First-principles data

formula; space group; system; theory; calculated band-gap energy [eV]
RuRh2Co2Al5; Cm; (010) surface, 8.2 Å film; HSE; 0.00